Q: What does r2SCAN + T-matrix and Boltzmann transport give for Ca on Mg's site in MgO [Fm-3m] (neutral) (remark: this method missed its lab check)?
A: The lattice thermal conductivity (LTC) with 1 × 10^17 defects/cm^3 at T = 300 K is 53.8 W/mK, the lattice component of the thermal conductivity at 300 K with 1 × 10¹⁸ defects per cm³ is 53.7 W/mK, the κL at 300 K with 1 × 10¹⁹ defects/cm³ is 52.9 W/mK, the κph (T = 300 K, N_def = 1 × 10²⁰ cm⁻³) is 47.4 W/mK and the lattice thermal conductivity (LTC) with 1 × 10^21 defects/cm^3 at T = 300 K is 31.0 W/mK.

Q: What does r2SCAN give for N_O in amorphous In-Ga-Zn-O (In:Ga:Zn = 2:1:3) (parent site O, CN = 4: Ga 1.87 Å, Zn 1.97 Å, Zn 2.02 Å, Zn 2.20 Å, Fermi level: CBM, references: ½N2, ½O2) (remark: a learned potential made the glass; not checked against measurements, and a related check on crystals missed; a single hole may be bound too weakly; one site in one model)?
A: The E_form, charge state 0 is 4.62 eV.

Q: What does r2SCAN with HSE06 band edges give for a Co-for-Hf substitution (Co_Hf) in monoclinic hafnia [P21/c, #14] (remark: less sure for a partly filled d or f shell; the host's gap may be too narrow; this method missed its lab check)?
A: The transition level ε(1+/0) measured from the VBM is 0.79 eV, the transition level ε(1+/0) measured down from the CBM is 4.90 eV, the transition level ε(0/1-) measured from the VBM is 1.29 eV, the transition level ε(0/1-) measured down from the CBM is 4.40 eV, the transition level ε(1-/2-) measured from the VBM is 2.38 eV and the transition level ε(1-/2-) measured down from the CBM is 3.31 eV.

Task: estimate the rev-vdW-DF2 result for the reaction Mo(PhEt)2* → Mo(cyclo[C(CHCH3)CHCHCHCHCH])(PhEt)* + H* on Mo(110) precovered with 4.6 H per nm² (1.75 nm² cell, PhEt: ethylbenzene).
Answer: C–H distance in the transition state, breaking bond 1.47 Å, modulus of the imaginary harmonic frequency of the transition structure on a rigid slab 889 cm^-1, Q_ads^TS (Bader, net) -0.79 e and zero-point vibrational energy correction to the forward reaction barrier -0.15 eV

Task: estimate the r2SCAN+rVV10//rev-vdW-DF2 result for CH3C(CH3)CH3 adsorbed on N/Ti-terminated TiN(100) (remark: the same calculation in rev-vdW-DF2 missed its lab check).
Answer: formation energy referenced to gas-phase CH4 and H2 2.39 eV

Task: estimate the r2SCAN ΔSCF on r2SCAN+rVV10 geometries result for Al2O3 (amorphous, bare surface) (remark: one small patch, and a learned potential made the glass; its calibration, in a metal, may not carry over).
Answer: Al 2p3/2 core-level binding energy of an interior atom about 4 Å below the surface (relative to vacuum, calibrated against one experimental peak) 80.01 eV

Q: What does optB88-vdW//rev-vdW-DF2 give for the formation of 2 NH2* from N2H4* on Rh(111) with acac preadsorbed at an areal density of 1.9 nm⁻² (1.57 nm² cell, acac: acetylacetonate) (remark: the same calculation in rev-vdW-DF2 missed its lab check on clean surfaces' barriers)?
A: The activation energy from the adsorbed reactant is 0.69 eV and the Ea,rev (from separately adsorbed products) is 1.61 eV.

Task: estimate the ωB97X-D3(BJ) result for the TaCl4···SiH3Cl product complex formed by gas-phase abstraction from TaCl5 by SiH3 (total electron spin 1/2).
Answer: interatomic distance R(Ta-Cl) for the bond cleaved during the reaction 2.73 Å, Mayer bond order of the Ta–Cl bond broken in the reaction 0.30, Si-Cl bond distance (bond that forms during the reaction) 2.10 Å and Mayer bond index of the Si-Cl bond that the reaction creates 0.94

Q: What does r2SCAN with HSE06 band edges + a hydrogenic model with r2SCAN's band mass give for a Cu-for-Ge substitution (Cu_Ge) in zinc-blende GeSi (remark: less sure for a partly filled d or f shell; may be too deep; this method missed its lab check)?
A: The transition level ε(0/1-) measured from the VBM is 0.03 eV and the transition level ε(0/1-) measured down from the CBM is 1.06 eV.

Q: What does ωB97M-V//r2SCAN+rVV10 give for atomic F adsorbed on amorphous SiO2 with 4.1 Si-CH3 per nm² (adsorbate surface density 0.69 × 10¹⁸ m⁻²) (remark: not checked against measurements; one small patch, and a learned potential made the glass; at best metastable, as a reacted form is lower in r2SCAN+rVV10)?
A: The Ead (negative values indicate attraction to the surface) is -1.18 eV and the E(adsorbate/surface) − E(surface) − ½E(F2) is -0.36 eV.

Task: estimate the rev-vdW-DF2//r2SCAN+rVV10 result for Co(CO)3(NO)/Si(100)-(2×1)-Cl (one Cl bonded to each dimer atom) (undissociated, 0.85 molecules/nm²) (remark: not checked against measurements).
Answer: Ead (negative values indicate attraction to the surface) -0.26 eV

Q: What does r2SCAN-D4//ωB97X-D3(BJ) give for the gas-phase dissociative electron attachment e⁻ + WOCl4(SMe2) → WCl4(SMe2) + O⁻ (remark: not checked against measurements)?
A: The thermochemical reaction threshold ΔE(0 K) is 4.50 eV.

Q: What does PBEsol on rescaled r2SCAN geometries give for a free-standing (110) slab, 1.91 nm thick, of AlIr [Pm-3m, #221] (thickness 9 ML, temperature 300 K, current direction [1-10]) (remark: not checked against measurements)?
A: The ballistic electrical conductance per unit width with a rigid -0.2 eV shift of the Fermi level is 7.26 G₀/nm, the ballistic electrical conductance per unit width with a rigid -0.1 eV shift of the Fermi level is 7.10 G₀/nm, the ballistic electrical conductance per unit width with a rigid +0.1 eV shift of the Fermi level is 7.18 G₀/nm and the ballistic electrical conductance per unit width with a rigid +0.2 eV shift of the Fermi level is 7.62 G₀/nm.

Q: What does LAK on r2SCAN geometries give for an In atom (bonded to 6 O at 2.03 to 2.34 Å) in melt-quenched amorphous InGaZnO4 (quench rate 3 K/ps) (pristine structure from quench run 4) (remark: such values missed their lab check, which had only other elements; a learned potential made the glass)?
A: The indium-115 quadrupolar coupling C_Q is -356 MHz.

Q: What does harmonic transition-state theory on RPBE//rev-vdW-DF2 give for the reaction of adsorbed H2O with adsorbed Cl to form adsorbed HCl and adsorbed OH on the Si-terminated (112) surface of MoSi2 in the tetragonal structure?
A: The log10(k_rev/s⁻¹) at 300 °C, per site at unit coverages is 10.7.

Task: estimate the r2SCAN+rVV10 result for an α-In2Se3-type monolayer of In2Se3 (at -2% biaxial strain, uniform polarization reversal at fixed lattice, starting with the fourfold metal below and sixfold above, s is the path length over all atoms) (remark: not checked against measurements).
Answer: energy relative to the start at s = 0.4 Å 5.9 meV per 5-atom cell, energy relative to the start at s = 0.76 Å 15.9 meV per 5-atom cell, energy relative to the start at s = 1.15 Å 21.2 meV per 5-atom cell, energy relative to the start at s = 1.59 Å 10.2 meV per 5-atom cell, energy relative to the start at s = 1.98 Å -16.7 meV per 5-atom cell and energy relative to the start at s = 2.5 Å -39.3 meV per 5-atom cell

Q: What does r2SCAN with semicore states give for an In atom (bonded to 6 O at 2.06 to 2.51 Å) in amorphous In2O3 (pristine structure from quench run 3) (remark: such values missed their lab check, which had only other elements; a learned potential made the glass)?
A: The indium-115 quadrupolar coupling C_Q is 273 MHz.

Task: estimate the ωB97M-V/SMD//B3LYP-D4 result for the aqueous cleavage of the Si-O bond of Si(CH3)2F-OSiH3 (a cluster model of a low-k organosilicate) by F⁻ (3 further explicit waters, etchant at 1 mol/L, associative path) (remark: this method missed its lab check).
Answer: electronic energy of the reactant complex relative to the isolated reactants -25.7 kJ/mol, electronic energy of TS1 (Si–F bond formation) relative to the isolated reactants -26.1 kJ/mol, ΔE_elec of the intermediate (adduct) vs. separated reactants -34.6 kJ/mol, electronic energy of the second saddle point (Si-O breaking) relative to the separated-reactant asymptote 6.5 kJ/mol and product complex (PC) electronic energy relative to infinitely separated reactants -28.5 kJ/mol

Task: estimate the RPBE//rev-vdW-DF2 result for the reaction Nb(CH3)* → Nb* + CH3* on Si-terminated NbSi2(10-12) (remark: this method puts whole depositions too far uphill; the surface itself rearranges).
Answer: energy of reaction with all species adsorbed separately 0.15 eV

Q: What does r2SCAN+rVV10 give for wurtzite GaN with Gd on 16.7% of the cation sites ((0001) film at 0% biaxial strain, one quasi-random Ga40Gd8N48 cell)?
A: The mean basal-plane Born effective charge of Ga (⊥ c) is 2.68 e, the mean BEC of Ga along c is 2.78 e, the mean basal-plane Born effective charge of Gd (⊥ c) is 3.21 e, the mean BEC of Gd along c is 3.50 e, the mean basal-plane Born effective charge of N (⊥ c) is -2.77 e and the mean BEC of N along c is -2.90 e.

Q: What does ωB97X-D3(BJ) give for gaseous MoFCl5⁻ (doublet, anion of: pentachlorofluoromolybdenum)?
A: The Mo-F internuclear distance is 1.835 Å, the shortest center-to-ligand Mo-Cl distance is 2.291 Å, the longest center-to-ligand Mo–Cl distance is 2.331 Å, the θ_min(Cl–Mo–Cl) is 90 deg, the θ_max(Cl–Mo–Cl) is 179 deg and the smallest chlorine–molybdenum–fluorine angle is 89 deg.

Q: What does HISS give for interstitial H near the interface of SiO2 on the polar faces of 4H-SiC (7.0 Å into the 4H-SiC from interface 2, the C face, (000-1), of 4H-SiC against SiO2, bonded to 1 C + 1 Si at charge +1, bonded to 4 Si at charge -1) (remark: one site in one model; a metastable level in HSE06; the same calculation in HSE06 missed its lab check)?
A: The (+1/0) charge transition level above the VBM of 4H-SiC is 2.91 eV and the (0/-1) charge transition level above the VBM of 4H-SiC is 1.37 eV.

Q: What does a collision-limit estimate on r2SCAN-D4//PBE0-D3(BJ) with Lindemann falloff give for the gas-phase reaction AlH2Cp → AlH2 + Cp (remark: not checked against measurements)?
A: The log10 of the upper-bound first-order rate constant (s⁻¹) at 300 °C under 100 Pa of N2 is -10.6.

Task: estimate the scalar-relativistic r2SCAN result for an isolated pair of neutral F and Lu atoms (lowest electronic state found).
Answer: E_HOMO at R = 0.5 Å -5.10 eV, E_HOMO at R = 0.6 Å -3.77 eV, E_HOMO at R = 0.7 Å -2.73 eV, E_HOMO at R = 0.8 Å -2.86 eV, E_HOMO at R = 0.9 Å -2.94 eV and E_HOMO at R = 1 Å -3.42 eV